Computed values

the reaction Pt(CO)* → Pt* + CO* on Si-terminated PtSi(011) (axes b < a < c) precovered with 5.1 Cl per nm², 1.58 nm² cell by harmonic transition-state theory on optB88-vdW//rev-vdW-DF2 (remark: the same calculation in rev-vdW-DF2 missed its lab check on clean surfaces' barriers; the surface itself rearranges) -> lg(k_fwd/s⁻¹) at 200 °C -2.8, lg(k_fwd/s⁻¹) at 300 °C -0.2, lg(k_fwd/s⁻¹) at 400 °C 1.6, log10 of the reverse reaction rate per site in s⁻¹ at unit coverages and 300 °C 12.4
near-interface V_O at Si(001)/SiO2, interface model 3, 0.1 Å into the amorphous SiO2 from interface 1, total charge 0, reaction: Si-Si + NH3 → Si-NH2 + H-Si by r2SCAN + transition-state theory with a kT/h prefactor (remark: one path at one site in one model; the bonds that change differ from those named; not checked against measurements) -> log10 of the zero-point-energy-corrected forward reaction frequency in Hz (s⁻¹) at 125 °C -7.2, log10 of the zero-point-energy-corrected forward reaction frequency in Hz (s⁻¹) at 400 °C 1.2, log10 of the ZPE-corrected reverse rate constant in s⁻¹ at 125 °C -13.7, log10 of the ZPE-corrected reverse rate constant in s⁻¹ at 400 °C -2.6
amorphous In-Ga-Zn oxide (In:Ga:Zn = 1:3:6), Zn atom (bonded to 4 O; 2.10 Å from the defect) at an O vacancy (charge +2; the missing O was bonded to 2 Ga and 2 Zn; nearest metals Zn at 2.1 Å, Ga at 2.5 Å, Zn at 2.5 Å, Ga at 3.3 Å and Ga at 3.3 Å) by r²SCAN (remark: not checked against measurements; a learned potential made the glass; includes a lasting rearrangement of the glass; without the cell's charged background, about 0.2 eV higher per unit of positive charge; with the core hole its sign may differ) -> initial-state Zn 1s core-level binding energy shift relative to the Zn average in the defect-free film 0.30 eV, initial-state ΔBE(Zn 1s) vs. the same atom without the defect 0.04 eV
non-crystalline In–Ga–Zn oxide with [In]:[Ga]:[Zn] = 5:1:6, Zn atom (bonded to 4 O; 3.13 Å from the defect) at an O vacancy holding one H (charge +1; as H on metal; the missing O was bonded to 1 In and 2 Zn; nearest metals Zn at 1.9 Å, Zn at 2.0 Å, In at 2.3 Å, Zn at 2.8 Å and Zn at 3.1 Å) by HSE06 on r2SCAN geometries (remark: such values missed their lab check; a learned potential made the glass; includes a lasting rearrangement of the glass) -> ⁶⁷Zn NMR quadrupolar coupling parameter C_Q 28.4 MHz
bilayer of α-In2Se3-type Al2Se3 (fourfold side down) in AbBcA BcCaB stacking, stacking written from the bottom layer up, anion sites capitalized by r2SCAN+rVV10 (remark: not checked against measurements; rough, as the gap is nearly or fully closed) -> electrostatic potential difference (vacuum above minus vacuum below) -3815.3 mV, bottom-to-top interlayer electron transfer Δn -1.68 ×10¹² cm⁻²
non-crystalline In–Ga–Zn oxide with [In]:[Ga]:[Zn] = 1:1:4, O atom (bonded to 1 Ga and 3 Zn; 3.29 Å from the defect) at interstitial H (charge +1; as a hydroxyl; nearest metals Zn at 2.3 Å, Ga at 2.6 Å, Ga at 2.7 Å, In at 2.9 Å and Zn at 2.9 Å) by r²SCAN (remark: such values missed their lab check; a learned potential made the glass) -> nuclear quadrupole coupling constant C_Q of ¹⁷O -3.16 MHz, electric-field-gradient (EFG) asymmetry η 0.87
pristine Mo(110), surface Mo atom (bonded to H and 10 Mo, and to Al of the adsorbate; level with the adsorbate-free surface's top heavy atom; one of 3 alike) beside intact adsorbed AlH3(NMe3), adsorbed at an areal density of 0.89/nm² by PBEsol ΔSCF on r2SCAN+rVV10 geometries (remark: its lab check passed, but had no case like this; at best metastable, as a reacted form is lower) -> Mo 3d5/2 core-level binding energy relative to EF (calibrated against one experimental peak) 227.61 eV, ΔBE(Mo 3d5/2) vs. the substrate peak -0.28 eV
Fe (space group #229), under uniaxial tension along [110], all other stress components relaxed by GGA-PBEsol (remark: past the first instability in PBEsol) -> volume strain εV in tension at ε = 30% 20.9 %, volume strain εV in tension at ε = 32.5% 22.9 %, volume strain εV in tension at ε = 35% 24.9 %, volume strain εV in tension at ε = 37.5% 27.0 %, volume strain εV in tension at ε = 40% 29.0 %